Simulation summary

CaTiO2Cl2 [Pmm2]; PBE+D3(BJ); volumetric mass density 2.880 g cm⁻³; mean distance to the closest neighbouring atom 2.192 Å; cell length a 3.413 Å; unit cell dimension b 3.839 Å; lattice parameter c 8.398 Å; mean distance d_avg of the 6 nearest atoms from the Ca site 2.424 Å
Al3BSb4 [Cm]; DFT (PBE); volumetric mass density 4.432 g cm⁻³; mean distance to the closest neighbouring atom 2.508 Å; cell length a 15.75 Å; unit cell dimension b 4.211 Å; lattice parameter c 7.360 Å; ∠(a, c) of the conventional cell 117.3 deg
CaSn2ZnO4 [P4mm]; PBE+D3(BJ); volumetric mass density 5.607 g cm⁻³; mean distance to the closest neighbouring atom 2.154 Å; cell length a 3.969 Å; lattice parameter c 7.650 Å; mean distance d_avg of the 4 nearest atoms from the Ca site 2.266 Å
cubic lithium bismuthide, biaxially strained by +2.4% in the (001) plane; DFT (PBEsol); volumetric mass density 5.093 g cm⁻³; mean distance to the closest neighbouring atom 2.899 Å; shortest center-to-vertex distance in the Li coordination polyhedron 2.899 Å; largest Li–ligand distance in the first coordination shell 2.899 Å; relative change in the (001) interplanar spacing -2.585 %; vs experimental value: unstrained Li3Bi (cubic, Fm-3m): density 4.98 g/cm³
Ba2PbZr3O9 [P4/mmm]; DFT (PBE); volumetric mass density 6.679 g cm⁻³; cell length a 4.210 Å
InAlP2 [P3m1], P3m1 chemical order, 33% hetero-pairs; DFT (PBEsol); volumetric mass density 3.708 g cm⁻³; mean distance to the closest neighbouring atom 2.418 Å; cell length a 4.009 Å; lattice parameter c 19.66 Å
AgNaO [P4/mmm]; DFT (PBE); volumetric mass density 4.995 g cm⁻³; mean distance to the closest neighbouring atom 2.187 Å; cell length a 3.439 Å; lattice parameter c 4.129 Å; mean distance d_avg of the 4 nearest atoms from the Na site 2.431 Å
ErNbMo4 [F-43m]; DFT (PBEsol); volumetric mass density 10.09 g cm⁻³; mean distance to the closest neighbouring atom 2.807 Å; cell length a 7.513 Å; mean distance d_avg of the 16 nearest atoms from the Er site 3.149 Å